crystal, case, method, remark, "log10 of the equilibrium fractional coverage by the intact molecule at 250 °C, ignoring reactions"
amorphous SiO₂ surface bearing 4.1 OH groups per nm², "butanoic acid adsorbed, A = 1.45 nm², P = 10 Pa", transition-state theory on HSE06-D3(BJ)//r2SCAN+rVV10, not checked against measurements; one patch of a glass that a learned potential made; the slab has a lower form, -2.0